DFT results

With r2SCAN meta-GGA, we obtain for OSn₂Sr₆ (space group P2₁/c, No. 14) an a of 7.499 angstrom, a b of 7.457 angstrom and a cell length c of 12.95 angstrom.
Calculations on Sc5PtAu4 (space group P4/mmm) with HSE06 hybrid DFT (remark: doubtful: it includes the strain energy of another functional's geometry) yield a formation enthalpy of -0.96 eV/atom.
With HSE06 hybrid DFT, we obtain for Sn substituting for As (9-fold site) in As₂CsCu₂Rb₃ (space group Pm, No. 6) (12.5% Sn) a theoretical largest Eg near the Fermi energy of 0.641 eV, a theoretical electronic gap between occupied and empty levels of 0.641 eV, a total magnetic moment per cell of 1 Bohr magnetons and a maximum site-projected spin moment of 0.160 Bohr magnetons.
Calculations on CuNiRhZn (110) (space group F4̄3m, No. 216) (10.2 Å film) with r2SCAN meta-GGA (remark: doubtful: the cells may be in different spin or electronic states, so their differences needn't come from the stated change) yield an average DOS within approximately ±0.2 eV of the Fermi level of 1.216 states/eV per atom.
With HSE06 hybrid DFT, we obtain for Au₃Ca₈Pd₃Zn₂ (space group Fmm2, No. 42) (remark: doubtful: it includes the strain energy of another functional's geometry) a formation enthalpy of -0.65 eV/atom.
Calculations on Hf₂InMo (110) (space group P4/mmm, No. 123) (7.2 Å film) with MGGAC yield a work function φ of 4.59 eV.
Calculations on AlPdZr₂ (110) (space group P4/mmm, No. 123) (6.4 Å film) with DFT (PBEsol) yield a γ_surf of 1.73 J/m².
Calculations on the (110) surface of Sc2Cu2Sn (space group Cmmm) (11.8 Å film) with r2SCAN meta-GGA yield a mean distance to the closest neighbouring atom of 2.576 angstrom, a film thickness measured between the outermost atomic centers of 10.22 angstrom and a minimum distance between any two atoms of 2.409 angstrom.
Calculations on a neutral I vacancy in BrI₂KSr (space group Cmcm, No. 63) (30-atom cell) with r²SCAN+rVV10 yield a total magnetic moment per cell of 1 Bohr magnetons and a maximum site-projected spin moment of 0.064 Bohr magnetons.
Calculations on Si substituting for N (site 1 of 3) in AlN₅Sc₄ (space group R3̄m, No. 166) (6.67% Si) with r2SCAN meta-GGA yield an a of 3.204 angstrom, a cell length c of 38.97 angstrom and a lattice volume change on a per-atom basis of 6.386 %.
Calculations on BaCa₂O₉ScTi₂ (space group P3̄m1, No. 164) with HSE06 hybrid DFT yield a formation enthalpy of -3.04 eV/atom.
With N12, we obtain for a neutral native Si interstitial in AgCaLaSi₃ (space group Fmmm, No. 69) (24-atom cell, from the pure elements) an E_f of 1.91 eV.
With HSE06 hybrid DFT, we obtain for a neutral W vacancy (site 2 of 2) in C₆Hf₂W₃Zr (space group C2/m, No. 12) (24-atom cell) an average DOS within approximately ±0.4 eV of the Fermi level of 0.182 states/eV per atom.
Calculations on a neutral O vacancy in K₂O₆RuTi (space group Fm3̄m, No. 225) (40-atom cell) with HSE06 hybrid DFT yield an average DOS within approximately ±0.4 eV of the Fermi level of 0.319 states/eV per atom.
Calculations on a neutral O vacancy (next to 1 Ge and 2 Pd) in a sheet of GeO₆Pd₂ (27-atom cell) with HISS (remark: doubtful) yield an ionization potential of 8.69 eV.
Calculations on MnRh5In4 (space group P4/mmm) with optB88-vdW yield a magnetization M of 0.45 μB/atom.
With HSE06+D3(BJ), we obtain for a 2D sheet of HfNbS₈Sn₂ (space group Pm, No. 6) (1 layer) a work function φ of 5.76 eV.
Calculations on Sc substituting for Ir in IrO₂ (space group P4₂/mnm, No. 136) (1 in 8) with r2SCAN meta-GGA yield a substitutional energy of -6.63 eV.
Calculations on a neutral Sc-on-Te antisite (next to 3 Cu and 2 Sc) in CsCu₂Sc₃Te₆ (space group C2/m, No. 12) (36-atom cell) with DFT (PBEsol) (remark: doubtful: the moment doesn't fit the electron count, so bands are partly filled on this k-mesh) yield a total magnetic moment per cell of 1.257 Bohr magnetons and a maximum site-projected spin moment of 0.540 Bohr magnetons.
Calculations on As₄GeMgSiZn (space group I4̄, No. 82) with MACE-MPA-0+D3(BJ) (machine-learned potential) yield a Voigt–Reuss–Hill shear modulus of 23.58 GPa, an E_VRH of 63.58 GPa, a stiffness matrix element C11 of 95.36 GPa, a stiffness matrix element C12 of 64.14 GPa, a stiffness matrix element C13 of 60.71 GPa and a stiffness matrix element C33 of 74.92 GPa.
With r2SCAN meta-GGA, we obtain for F substituting for S in a sheet of In₂STe (1 in 9) a theoretical largest Eg near the Fermi energy of 0.840 eV and a theoretical electronic gap between occupied and empty levels of 0.000 eV.
With HSE12s, we obtain for SrMg2P2 (space group P-3m1) a theoretical smallest direct gap of 2.944 eV.
Calculations on Al₃Zr₅ (101) (space group I4/mcm, No. 140) (7.2 Å film) with DFT (PBEsol) yield a theoretical electronic band gap of 0.00 eV.
With DFT (PBEsol), we obtain for ClLaSe (100) (space group Pnma, No. 62) (15.0 Å film) a γ_surf of 0.71 J/m².
With r²SCAN+SOC, we obtain for Au substituting for Ag (next to 12 Ag) in ZrAg5 (space group C2/m) (1 in 30) an average DOS within approximately ±0.4 eV of the Fermi level of 0.426 states/eV per atom.
Calculations on N substituting for Te (site 2 of 2) in ScTe (space group P6₃/mmc, No. 194) (1 in 16) with r2SCAN meta-GGA yield an average DOS within approximately ±0.4 eV of the Fermi level of 0.626 states/eV per atom.
With DFT (PBEsol), we obtain for Ag₄CoSc₅ (110) (space group P4/mmm, No. 123) (9.2 Å film) a magnetization M of 0.00 μB/atom.
Calculations on BrCClN₂Pb₂ (space group Cm, No. 8) with r2SCAN meta-GGA yield a formation enthalpy of -0.59 eV/atom.
Calculations on a (100) slab of Mo₄Zr (about 7 Å thick ({210} on the underlying cubic axes), with Nb for the outermost Mo) with DFT (PBEsol) (remark: doubtful) yield an average DOS within approximately ±0.2 eV of the Fermi level of 1.016 states/eV per atom.
Calculations on a neutral Zr vacancy (14-fold site) in InZr₂ (space group P6₃/mmc, No. 194) (36-atom cell) with HSE06 hybrid DFT yield an average DOS within approximately ±0.4 eV of the Fermi level of 0.733 states/eV per atom.
Calculations on V substituting for In in Ni3In (space group P63/mmc) (16.7% V) with DFT (PBEsol) yield an a of 5.201 angstrom, a cell length c of 4.162 angstrom, an average of the 12 shortest interatomic distances from the doping site of 2.524 angstrom and a lattice volume change on a per-atom basis of -2.530 %.
With r²SCAN+rVV10, we obtain for the (11-20) surface of Ga2Al2BAs5 (space group R3m) (5.8 Å film) a γ_surf of 0.81 J/m².